{"formula": "Ga2Ge2AsTe", "sg": "#164", "case": "neutral vacant Ge site, Ge-rich", "xc": "r²SCAN+rVV10", "defect formation energy [eV]": 2.3}